First-principles data

With r2SCAN+rVV10, we obtain for single Cl atom on free-standing 1L h-BN with a four-atom vacancy of one B plus its three first neighbours (at the transition state for passing through) (remark: bonds of the sheet break open) a maximum guest harmonic frequency in the rigid-sheet approximation of 474 cm^-1 and a 2nd highest harmonic vibrational frequency of the guest (sheet fixed) of 375 cm^-1.